First-principles data

BaMg11Al in C2/m / r²SCAN / DOS at the Fermi level: 0.40 per eV per atom